Within r2SCAN+rVV10, zinc telluride (110)/hexagonal molybdenum ditelluride (0001) is found to have a W$_{sep}$ of 0.214 J/m2, a shortest interatomic distance across the interface of 3.83 angstrom and a dipole-induced potential shift at the interface of -0.0175 eV.
tetragonal molybdenum dioxide (100)/lanthanum oxyorthosilicate (10$\bar{1}$), fit 2 was studied in r2SCAN+rVV10 (remark: this method failed a lab check: work of separation), where its W$_{sep}$ equals 0.944 J/m2.